Formula, System, Method, Remark, Result
amorphous InGaZnO4 (cooled at 3 K/ps), metal with a share of the trapped electrons at interstitial H (charge -1; with two electrons trapped on metals), r2SCAN, "such values missed their lab check, which had only other elements; a learned potential made the glass; most sites may ionize in a larger cell; some sites aren't minima in HSE06; most sites include a lasting rearrangement of the glass; most sites are probably less stable than at charge +1", average absolute ¹¹⁵In quadrupole coupling constant C_Q for the 7 sites where In is bonded to 5 O 218 MHz
amorphous InGaO_x (In/Ga = 1/5), metal atom (of those within 4 Å) whose 1s level changes most at interstitial H (charge +1), HSE06 on r²SCAN geometries, "such values missed their lab check, which had only other elements; a learned potential made the glass; some sites include a lasting rearrangement of the glass", "mean absolute ¹¹⁵In NQCC (C_Q) for 8 sites occupied by In 259 MHz; smallest ¹¹⁵In NMR quadrupolar coupling magnitude C_Q among 8 sites where the atom in question is indium 197 MHz; ¹¹⁵In quadrupole coupling e²qQ/h (C_Q), largest magnitude among 8 sites occupied by In 377 MHz; SD (1σ) of abs(C_Q) for ¹¹⁵In over 8 In sites 59 MHz; average absolute ¹¹⁵In quadrupole coupling constant C_Q for the 3 sites where In is bonded to 5 O 236 MHz; average absolute ¹¹⁵In quadrupole coupling constant C_Q for the 5 sites where In is bonded to 6 O 273 MHz"
"In-Ga-Zn oxide (amorphous, 10:1:1 metal atomic ratio)", metal atom (of those within 4 Å) whose 1s level changes most at interstitial H (charge +1), r2SCAN, "such values missed their lab check, which had only other elements; a learned potential made the glass; some sites aren't minima in HSE06; some sites include a lasting rearrangement of the glass", "mean absolute ¹¹⁵In NQCC (C_Q) for 22 sites occupied by In 183 MHz; smallest ¹¹⁵In NMR quadrupolar coupling magnitude C_Q among 22 sites where the atom in question is indium 59 MHz; ¹¹⁵In quadrupole coupling e²qQ/h (C_Q), largest magnitude among 22 sites occupied by In 287 MHz; SD (1σ) of abs(C_Q) for ¹¹⁵In over 22 In sites 67 MHz; average absolute ¹¹⁵In quadrupole coupling constant C_Q for the 8 sites where In is bonded to 5 O 203 MHz; average absolute ¹¹⁵In quadrupole coupling constant C_Q for the 13 sites where In is bonded to 6 O 168 MHz"
"In-Ga-Zn oxide (amorphous, 5:1:3 metal atomic ratio)", metal with a share of the trapped electrons at an O vacancy holding one H (charge -1; with two electrons trapped on metals), r2SCAN, "such values missed their lab check, which had only other elements; a learned potential made the glass; most sites may ionize in a larger cell; most sites are probably less stable than at charge +1", "mean absolute ¹¹⁵In NQCC (C_Q) for 30 sites occupied by In 249 MHz; smallest ¹¹⁵In NMR quadrupolar coupling magnitude C_Q among 30 sites where the atom in question is indium 86 MHz; ¹¹⁵In quadrupole coupling e²qQ/h (C_Q), largest magnitude among 30 sites occupied by In 415 MHz; SD (1σ) of abs(C_Q) for ¹¹⁵In over 30 In sites 86 MHz; average absolute ¹¹⁵In quadrupole coupling constant C_Q for the 20 sites where In is bonded to 4 O 238 MHz; average absolute ¹¹⁵In quadrupole coupling constant C_Q for the 6 sites where In is bonded to 5 O 191 MHz"
amorphous InZnO_x (In/Zn = 5/1), metal with a share of the trapped electrons at an O vacancy (charge 0), HSE06 on r²SCAN geometries, "such values missed their lab check, which had only other elements; a learned potential made the glass; most sites may ionize in a larger cell; some sites aren't minima in HSE06; some sites include a lasting rearrangement of the glass", "mean absolute ¹¹⁵In NQCC (C_Q) for 33 sites occupied by In 226 MHz; smallest ¹¹⁵In NMR quadrupolar coupling magnitude C_Q among 33 sites where the atom in question is indium 83 MHz; ¹¹⁵In quadrupole coupling e²qQ/h (C_Q), largest magnitude among 33 sites occupied by In 478 MHz; SD (1σ) of abs(C_Q) for ¹¹⁵In over 33 In sites 86 MHz; average absolute ¹¹⁵In quadrupole coupling constant C_Q for the 9 sites where In is bonded to 3 O 266 MHz; average absolute ¹¹⁵In quadrupole coupling constant C_Q for the 17 sites where In is bonded to 4 O 202 MHz"
amorphous InZnO_x (In/Zn = 2/1), metal with a share of the trapped electrons at interstitial H (charge -1; with two electrons trapped on metals), LAK on r²SCAN geometries, "such values missed their lab check, which had only other elements; a learned potential made the glass; most sites may ionize in a larger cell; some sites aren't minima in HSE06; most sites include a lasting rearrangement of the glass; most sites are probably less stable than at charge +1", "mean absolute ¹¹⁵In NQCC (C_Q) for 49 sites occupied by In 235 MHz; smallest ¹¹⁵In NMR quadrupolar coupling magnitude C_Q among 49 sites where the atom in question is indium 92 MHz; ¹¹⁵In quadrupole coupling e²qQ/h (C_Q), largest magnitude among 49 sites occupied by In 451 MHz; SD (1σ) of abs(C_Q) for ¹¹⁵In over 49 In sites 91 MHz; average absolute ¹¹⁵In quadrupole coupling constant C_Q for the 10 sites where In is bonded to 3 O 276 MHz; average absolute ¹¹⁵In quadrupole coupling constant C_Q for the 32 sites where In is bonded to 4 O 236 MHz"
"In-Ga-Zn oxide (amorphous, 4:1:1 metal atomic ratio)", metal with a share of the trapped electrons at an O vacancy (charge 0), LAK on r²SCAN geometries, "such values missed their lab check, which had only other elements; a learned potential made the glass; some sites may ionize in a larger cell; some sites aren't minima in HSE06; some sites include a lasting rearrangement of the glass", "mean absolute ¹¹⁵In NQCC (C_Q) for 36 sites occupied by In 240 MHz; smallest ¹¹⁵In NMR quadrupolar coupling magnitude C_Q among 36 sites where the atom in question is indium 90 MHz; ¹¹⁵In quadrupole coupling e²qQ/h (C_Q), largest magnitude among 36 sites occupied by In 460 MHz; SD (1σ) of abs(C_Q) for ¹¹⁵In over 36 In sites 84 MHz; average absolute ¹¹⁵In quadrupole coupling constant C_Q for the 5 sites where In is bonded to 3 O 321 MHz; average absolute ¹¹⁵In quadrupole coupling constant C_Q for the 24 sites where In is bonded to 4 O 239 MHz"
"In-Ga-Zn oxide (amorphous, 3:2:1 metal atomic ratio)", metal with a share of the trapped electrons at an O vacancy (charge 0), HSE06 on r²SCAN geometries, "such values missed their lab check, which had only other elements; a learned potential made the glass; some sites may ionize in a larger cell; some sites aren't minima in HSE06; some sites include a lasting rearrangement of the glass", "mean absolute ¹¹⁵In NQCC (C_Q) for 28 sites occupied by In 231 MHz; smallest ¹¹⁵In NMR quadrupolar coupling magnitude C_Q among 28 sites where the atom in question is indium 100 MHz; ¹¹⁵In quadrupole coupling e²qQ/h (C_Q), largest magnitude among 28 sites occupied by In 407 MHz; SD (1σ) of abs(C_Q) for ¹¹⁵In over 28 In sites 82 MHz; average absolute ¹¹⁵In quadrupole coupling constant C_Q for the 5 sites where In is bonded to 3 O 321 MHz; average absolute ¹¹⁵In quadrupole coupling constant C_Q for the 14 sites where In is bonded to 4 O 218 MHz"
amorphous InZnO_x (In/Zn = 1/2), nearest metal to an H on metal at interstitial H (charge -1), HSE06 on r²SCAN geometries, "such values missed their lab check, which had only other elements; a learned potential made the glass; most sites probably have a lower form", "mean absolute ¹¹⁵In NQCC (C_Q) for 4 sites occupied by In 229 MHz; smallest ¹¹⁵In NMR quadrupolar coupling magnitude C_Q among 4 sites where the atom in question is indium 188 MHz; ¹¹⁵In quadrupole coupling e²qQ/h (C_Q), largest magnitude among 4 sites occupied by In 261 MHz; SD (1σ) of abs(C_Q) for ¹¹⁵In over 4 In sites 34 MHz"